Relaxed structures from a DFT study of a vacancy of P in GaP (F-43m)

They can include metastable forms, forms that only their symmetry keeps from distorting, and reference structures, such as a clean host or a free molecule. Many lattices were held, and may come from another functional. Learned potentials proposed many of the starting structures, and made any amorphous part.

A supercell with the defect (108 Ga and 107 P atoms, charge +3), relaxed in r2SCAN:
215
Lattice="0 0 16.3558 0 16.3559 0 -16.3559 0 0" pbc="T T T"
Ga -2.718 2.782 0.008
Ga -0.009 10.849 0.009
Ga -13.575 13.639 0.01
Ga -5.508 16.348 0.008
P -4.115 1.39 1.327
P -14.967 12.24 1.329
P -14.966 1.389 1.398
P -9.541 1.369 1.363
P -12.254 4.101 1.372
P -6.828 4.102 1.353
P -1.363 4.122 1.363
P -14.986 6.815 1.363
P -9.541 6.815 1.363
P -4.095 6.815 1.363
P -12.254 9.528 1.355
P -6.827 9.528 1.373
P -1.362 9.507 1.363
P -4.115 12.241 1.398
P -9.541 12.26 1.363
P -12.233 14.992 1.363
P -6.848 14.993 1.363
Ga -8.196 0.01 2.736
Ga -10.898 2.73 2.729
Ga -5.492 2.766 2.743
Ga -0.009 2.781 2.716
Ga -13.625 5.458 2.729
Ga -8.184 5.458 2.733
Ga -2.736 5.47 2.736
Ga -16.345 8.159 2.736
Ga -10.897 8.171 2.733
Ga -5.456 8.172 2.729
Ga -2.716 10.849 2.717
Ga -13.589 10.863 2.745
Ga -8.184 10.899 2.729
Ga -10.885 13.619 2.736
Ga -5.507 13.639 2.717
Ga -13.575 16.346 2.717
Ga -3.03 0.304 3.029
Ga -16.054 13.328 3.028
P -12.263 1.367 4.093
P -6.822 1.366 4.091
P -1.328 1.389 4.115
P -14.989 4.093 4.093
P -9.542 4.091 4.091
P -4.092 4.097 4.091
P -12.264 6.814 4.092
P -6.817 6.816 4.091
P -1.363 6.815 4.095
P -14.989 9.532 4.093
P -9.54 9.538 4.092
P -4.093 9.537 4.093
P -1.397 12.241 4.115
P -12.258 12.263 4.093
P -6.819 12.263 4.093
P -14.967 15.027 4.115
P -9.541 14.993 4.095
P -4.115 14.958 4.116
Ga -10.898 0.002 5.457
Ga -5.492 0.018 5.492
Ga -13.627 2.729 5.455
Ga -8.185 2.735 5.461
Ga -2.744 2.766 5.492
Ga -16.353 5.458 5.457
Ga -10.902 5.452 5.457
Ga -5.461 5.459 5.461
Ga -13.62 8.17 5.462
Ga -8.178 8.176 5.457
Ga -2.728 8.172 5.457
Ga -16.337 10.863 5.492
Ga -10.896 10.894 5.462
Ga -5.455 10.901 5.455
Ga -13.589 13.611 5.492
Ga -8.184 13.627 5.457
Ga -2.716 13.639 5.507
Ga -0.009 16.346 5.506
P -14.988 1.367 6.819
P -9.542 1.365 6.817
P -4.092 1.366 6.822
P -12.267 4.088 6.815
P -6.817 4.091 6.817
P -1.353 4.101 6.828
P -14.99 6.814 6.817
P -9.541 6.815 6.816
P -4.091 6.816 6.817
P -12.264 9.538 6.818
P -6.814 9.541 6.815
P -1.371 9.528 6.828
P -14.989 12.263 6.824
P -9.54 12.264 6.817
P -4.093 12.263 6.819
P -12.254 15.001 6.828
P -6.827 14.983 6.828
P -1.362 14.992 6.848
Ga -13.625 0.002 8.184
Ga -8.185 0.006 8.184
Ga -2.736 0.01 8.196
Ga -16.353 2.73 8.184
Ga -10.903 2.73 8.179
Ga -5.461 2.735 8.185
Ga -13.625 5.453 8.179
Ga -8.18 5.454 8.18
Ga -2.732 5.459 8.184
Ga -16.348 8.171 8.185
Ga -10.901 8.175 8.181
Ga -5.456 8.177 8.179
Ga -13.62 10.894 8.186
Ga -8.178 10.899 8.179
Ga -2.728 10.899 8.184
Ga -16.345 13.619 8.197
Ga -10.897 13.622 8.185
Ga -5.456 13.627 8.184
P -12.265 1.365 9.54
P -6.818 1.366 9.541
P -1.363 1.369 9.541
P -14.99 4.091 9.54
P -9.541 4.09 9.54
P -4.092 4.092 9.541
P -12.266 6.815 9.541
P -6.816 6.815 9.541
P -1.363 6.815 9.541
P -14.99 9.538 9.542
P -9.541 9.54 9.541
P -4.091 9.539 9.54
P -12.264 12.264 9.542
P -6.817 12.264 9.54
P -1.363 12.26 9.541
P -14.986 14.993 9.541
P -9.541 14.993 9.541
P -4.095 14.993 9.541
Ga -16.346 0.01 10.885
Ga -10.897 0.006 10.897
Ga -5.457 0.003 10.896
Ga -13.621 2.735 10.897
Ga -8.179 2.731 10.902
Ga -2.729 2.731 10.896
Ga -16.349 5.458 10.897
Ga -10.902 5.454 10.902
Ga -5.457 5.453 10.902
Ga -13.625 8.177 10.903
Ga -8.18 8.176 10.902
Ga -2.732 8.172 10.897
Ga -16.353 10.899 10.897
Ga -10.902 10.899 10.903
Ga -5.461 10.895 10.897
Ga -13.625 13.627 10.897
Ga -8.184 13.623 10.897
Ga -2.736 13.62 10.885
P -1.363 14.993 12.234
P -14.99 1.366 12.259
P -9.541 1.366 12.264
P -4.095 1.369 12.261
P -12.265 4.091 12.265
P -6.816 4.09 12.266
P -1.373 4.102 12.254
P -14.99 6.816 12.265
P -9.541 6.815 12.266
P -4.092 6.815 12.264
P -12.267 9.541 12.267
P -6.817 9.539 12.265
P -1.353 9.528 12.254
P -14.989 12.263 12.263
P -9.542 12.264 12.265
P -4.092 12.265 12.259
P -12.254 14.983 12.254
P -6.828 15.003 12.254
Ga -13.59 0.018 13.59
Ga -8.185 0.003 13.624
Ga -10.897 2.735 13.621
Ga -5.457 2.731 13.625
Ga -16.339 2.766 13.59
Ga -13.621 5.459 13.621
Ga -8.179 5.454 13.625
Ga -2.729 5.459 13.624
Ga -16.353 8.171 13.625
Ga -10.903 8.177 13.626
Ga -5.461 8.171 13.621
Ga -13.626 10.901 13.627
Ga -8.185 10.895 13.621
Ga -2.744 10.864 13.59
Ga -10.897 13.627 13.626
Ga -5.492 13.613 13.59
Ga -0.009 13.639 13.575
Ga -2.718 16.348 13.574
P -12.259 1.366 14.99
P -6.821 1.369 14.987
P -1.399 1.389 14.966
P -14.99 4.097 14.99
P -9.541 4.092 14.99
P -4.095 4.095 14.987
P -12.265 6.816 14.99
P -6.818 6.815 14.99
P -1.363 6.815 14.986
P -14.988 9.537 14.989
P -9.542 9.539 14.99
P -4.092 9.534 14.99
P -1.328 12.24 14.967
P -12.263 12.263 14.989
P -6.822 12.265 14.99
P -14.966 14.958 14.967
P -9.541 14.993 14.986
P -4.115 15.029 14.966
Ga -16.053 0.304 16.052
Ga -3.03 13.327 16.052
Ga -10.886 0.01 16.346
Ga -13.59 2.766 16.338
Ga -16.346 5.47 16.346
Ga -10.897 5.459 16.349
Ga -8.185 8.172 16.349
Ga -2.736 8.16 16.346
Ga -5.492 10.864 16.338
Ga -8.196 13.62 16.346
Ga -8.185 2.731 16.352
Ga -5.457 5.459 16.352
Ga -13.625 8.172 16.354
Ga -10.898 10.899 16.354
